Task: estimate the r2SCAN on HSE06 geometries result for Co on Si's site in Si2N2O [Cmc21] (charge -2, spin 3/2, about C1 symmetry, nucleus: N with 2 Si at 1.64 to 1.65 Å and 1 Co at 1.95 Å, 1.95 Å from the atom with the most spin).
Answer: ¹⁴N nuclear quadrupole coupling constant 0.96 MHz and spin-up minus spin-down electron count in the atom's Voronoi cell 0.069 electrons

Q: What does r2SCAN on HSE06 geometries give for the complex formed by nitrogen on the boron site and the boron vacancy (NB–VB) in h-BN [#194] (at the measured lattice, charge -2, spin 1/2, about C1 symmetry, nucleus: N with 3 B at 1.43 to 1.46 Å, 2.85 Å from the atom with the most spin)?
A: The ¹⁴N nuclear quadrupole coupling constant is 0.20 MHz and the spin-up minus spin-down electron count in the atom's Voronoi cell is 0.030 electrons.

Task: estimate the r2SCAN on HSE06 geometries result for the complex formed by aluminum-site lithium and aluminum-site scandium (LiAl–ScAl) in AlN (charge +1, spin 3/2, about Cs symmetry, nucleus: N with 3 Al at 1.91 to 1.94 Å and 1 Li at 2.11 Å, with the most spin).
Answer: ¹⁴N nuclear quadrupole coupling constant 4.78 MHz and spin-up minus spin-down electron count in the atom's Voronoi cell 0.666 electrons

Task: estimate the r2SCAN on HSE06 geometries result for B on Ga's site next to Zn on Ga's site in wurtzite GaN [P63mc] (charge 0, spin 1/2, about C1 symmetry, nucleus: N with 4 Ga at 1.94 to 1.96 Å, 2.98 Å from the atom with the most spin).
Answer: ¹⁴N nuclear quadrupole coupling constant -0.14 MHz and spin-up minus spin-down electron count in the atom's Voronoi cell 0.052 electrons

Task: estimate the r2SCAN on HSE06 geometries result for Ge on Si's site next to Si on N's site in β-Si3N4 [P63/m] (charge +2, spin 1/2, on the N site with 3 Si at a mean 1.74 Å, about Cs symmetry, nucleus: N with 3 Si at 1.74 to 1.75 Å, 2.74 Å from the atom with the most spin, mean of 2 alike).
Answer: ¹⁴N nuclear quadrupole coupling constant -2.06 MHz and spin-up minus spin-down electron count in the atom's Voronoi cell 0.073 electrons

Q: What does r2SCAN on HSE06 geometries give for the complex formed by oxygen-site nitrogen and oxygen-site nitrogen (NO–NO) in A-La2O3 (charge +1, spin 1/2, on the O site with 6 La at a mean 2.73 Å and the O site with 4 La at a mean 2.39 Å, about Cs symmetry, nucleus: N with 1 N at 1.36 Å and 6 La at 2.65 to 2.94 Å, part of the defect and with the most spin) (remark: this charge is never the stable one)?
A: The ¹⁴N nuclear quadrupole coupling constant is -3.27 MHz and the spin-up minus spin-down electron count in the atom's Voronoi cell is 0.458 electrons.